First-principles data

| formula | space group | theory | result |
|---|---|---|---|
| rhombohedral Ca2YSbO6 | R-3, No. 148 | r²SCAN shifted to the HSE06 gap | n(E ⊥ c) at 589 nm 1.90; n (E ∥ c, λ = 589 nm) 1.87 |
| Sc4Pd2Zn | R-3m | r2SCAN | n(Sc 3d) per atom summed over filled states 1.8; barycentre of the filled part of the Sc 3d band referenced to the Fermi energy -1.83 eV; n(Pd 4d) per atom summed over filled states 9.2; barycentre of the filled part of the Pd 4d band referenced to the Fermi energy -3.87 eV; n(Zn 3d) per atom summed over filled states 9.9; barycentre of the filled part of the Zn 3d band referenced to the Fermi energy -7.34 eV |